Simulation summary

| compound | space group | theory | computed energy band gap [eV] |
|---|---|---|---|
| ordered Sc$_3$Hf$_{0.5}$Zr$_{0.5}$ | Pmm2 | AM05 | 0.00 |